Task: estimate the ωB97M(2)//PBE0-D3(BJ) result for the gas-phase reaction GaHEt2 → GaEt2 + H (remark: not checked against measurements).
Answer: DH_298 (bond dissociation enthalpy) 336.8 kJ/mol

Task: estimate the ωB97X-D3(BJ) result for the reactant complex of the gas-phase reaction MoO2Br2 + Si(OH)(NH2)3 → MoO2(OSi(NH2)3)Br + HBr (singlet; second reactant: a molecular model of a silanol on nitride; surface modeled: silicon nitride).
Answer: distance between the Mo and Br atoms whose bond is broken in the reaction 2.53 angstrom, bond order (Mayer) of the Mo–Br bond broken on going from reactants to products 0.86, distance between the H and O atoms whose bond is broken in the reaction 0.96 angstrom, bond order (Mayer) of the H–O bond broken on going from reactants to products 0.91, Mo–O separation for the bond created by the reaction 2.43 angstrom and Mayer bond index of the Mo-O bond that the reaction creates 0.22

Task: estimate the HSE06-D3(BJ)//r2SCAN+rVV10 result for the reaction H(g) + H* → H2(g) (abstraction by a radical) at a surface Si atom on H-terminated Si(001)-(2×1) under −3.0% biaxial strain (2.22 nm² cell) (remark: r2SCAN+rVV10 missed its lab check on barriers; no saddle was found).
Answer: ΔE‡_overall, largest rise from any state to a subsequent one, desorption step included 0.07 eV

Q: What does LAK on r2SCAN geometries give for an O atom (bonded to 3 Ga at 1.82 to 1.92 Å) in Ga₂O₃ with an amorphous structure (defect-free, quenched sample 1) (remark: such values missed their lab check; a learned potential made the glass)?
A: The C_Q(¹⁷O) is 5.03 MHz.

Q: What does PBEsol (partly with r2SCAN force constants) + T-matrix and Boltzmann transport give for Mo on C's site in 4H-SiC (P63mc) (4H polytype, hexagonal (h) C site, charge +2, Mo relaxed off the site, like an interstitial beside a vacancy, no free-carrier scattering, averaged over directions) (remark: the same calculation in r2SCAN missed its lab check on dopants that give free carriers; the defect's scattering is probably a little low; from a small supercell, whose images affect the defect strongly)?
A: The lattice thermal conductivity at 300 K for a defect concentration of 1 × 10¹⁷ cm⁻³ is 422 W/mK, the lattice component of the thermal conductivity at 300 K with 1 × 10¹⁸ defects per cm³ is 397 W/mK, the phonon thermal conductivity at 300 K and a defect density of 1 × 10¹⁹ cm⁻³ is 275 W/mK and the phonon thermal conductivity at 300 K and a defect density of 1 × 10²⁰ cm⁻³ is 112 W/mK.

Q: What does r2SCAN+rVV10 give for the reaction [C5H4N]* + Mo(PhEt)2 → [C5H4N]Mo(PhEt)* + PhEt (Mo(PhEt)2 = bis(ethylbenzene)molybdenum) at a full inhibitor layer of pyridine (bound by pyridine → C5H4N* + ½ H2; 4.6 per nm²) on bare Mo(110) (1.54 nm² cell) (remark: not checked against measurements; a structure isn't fully relaxed)?
A: The overall energy change of reaction from isolated reactants to isolated products is 1.20 eV.

Task: estimate the ωB97M-V//r2SCAN+rVV10 result for the reaction Mo(CO)6 → Mo(CO)5* + CO at a full inhibitor layer of benzenethiol (bound by PhSH + NH2* → C6H5S* + NH3; 3.4 per nm²), less one molecule per cell, on a-Si₃N₄ surface bearing 4.3 NH₂ groups and 4.3 NH groups per nm² (1.16 nm² cell) (remark: not checked against measurements; an unconfirmed saddle; its edge-sharing tetrahedra may be unusually reactive; one patch of a glass that a learned potential made; the slab has a lower form).
Answer: transition-state energy relative to the separated reactants 0.94 eV, surface reaction barrier starting from the adsorbed state 1.47 eV and shift of the transition-state energy by the inhibitor, inhibited less uninhibited surface, each at its best site 0.38 eV

Q: What does HSE06 on r2SCAN geometries give for an O atom (bonded to 2 Ga and 1 Zn; 3.57 Å from the defect) at interstitial H (charge -1; as a hydroxyl; nearest metals Ga at 2.4 Å, Ga at 2.6 Å, Zn at 2.9 Å, In at 2.9 Å and Zn at 3.0 Å) in InGaZnO₄ with an amorphous structure (remark: such values missed their lab check; a learned potential made the glass; it may ionize in a larger cell; metals trap two of the electrons, and in HSE06 such forms are almost never as stable as charge +1; includes a lasting rearrangement of the glass)?
A: The C_Q(¹⁷O) is 5.78 MHz.

Q: What does transition-state theory on HSE06-D3(BJ)//r2SCAN+rVV10 give for the reaction Hf(NEtMe)4 → Hf(NEtMe)3* + NEtMe* (with further changes of bonds, opening one of the surface's Si-O bonds; Hf(NEtMe)4 = tetrakis(ethylmethylamido)hafnium) on dried a-SiO₂ with strained, exposed Si sites and 1.4 free OH/nm² (1.45 nm² cell, gas at 10 Pa) (remark: r2SCAN+rVV10 missed its lab check on sticking probabilities; a higher saddle may lie on the way; an upper limit; no saddle was found; one patch of a glass that a learned potential made; the slab has a lower form)?
A: The log10 of the reaction probability per impingement at T = 250 °C is 0.0.

Task: estimate the LAK result for Li2Rh3B2 (Pbam) (r2SCAN structure, axes c < a < b).
Answer: ⟨vF⟩ 6.80 ×10⁵ m/s

Task: estimate the HSE06 + Boltzmann transport with a constant mean free path result for AuIn2 (Fm-3m) (r2SCAN structure) (remark: the same calculation in r2SCAN missed its lab check).
Answer: Hall carrier density at 295 K from the absolute value of the average Hall coefficient 10.4 ×10²² cm⁻³ and Hall mobility per nanometre of carrier mean free path (T = 295 K) 0.549 cm²/Vs

Task: estimate the scalar-relativistic ωB97M-V result for an isolated pair of neutral Sc and Ti atoms (lowest electronic state found, relative to the separate atoms) (remark: not checked against measurements).
Answer: pair potential V(r) at r = 0.5 Å 922.4 eV, pair potential V(r) at r = 0.6 Å 538.8 eV, pair potential V(r) at r = 0.7 Å 306.6 eV, pair potential V(r) at r = 0.8 Å 179.0 eV, pair potential V(r) at r = 0.9 Å 113.0 eV and pair potential V(r) at r = 1 Å 72.58 eV

Q: What does DFT-HSE06 give for a H–Al defect pair (Hᵢ–Al_Hf) in monoclinic HfO₂ (charge +1, spin 1/2, about C1 symmetry, nucleus: Al with 6 O at 1.87 to 2.18 Å, part of the defect, 2.93 Å from the atom with the most spin) (remark: a lower, rearranged state exists)?
A: The ²⁷Al nuclear quadrupole coupling constant (NQCC) is 6.97 MHz, the EFG asymmetry parameter η is 0.22, the N↑ − N↓ in the atom's Voronoi cell is -0.003 electrons, the l = 1 component of the spin population in the atom's PAW sphere is -0.001 electrons and the Nd↑ − Nd↓ in the atom's PAW sphere is -0.001 electrons.

Q: What does CCSD(T)//ωB97X-D3(BJ) give for the gas-phase dissociative electron attachment e⁻ + SiMe(OH) → SiMe⁻ + OH (remark: not checked against measurements)?
A: The thermodynamic energy threshold E_thr at 0 K is 4.41 eV.

Task: estimate the scalar-relativistic CCSD(T) result for a two-atom system of uncharged B and F in free space (lowest electronic state found, head-on collision, by centre-of-mass energy) (remark: not checked against measurements).
Answer: r_min at 1000 eV 0.2102 angstrom and r_min at 3000 eV 0.113 angstrom

Q: What does DFT-r2SCAN give for bcc Mo(211) capped with a thin melt-quenched TiN layer (layer of 44 atoms per nm², mean of 2 samples, 146 Å² surface cell) (remark: not checked against measurements; a learned potential made the layer; so thin a layer can crystallize, which makes the result depend on the cell)?
A: The fraction of reflected electrons with conserved in-plane wavevector is 0.31 and the R_inter (fraction of electrons reflected into another band) is 0.43.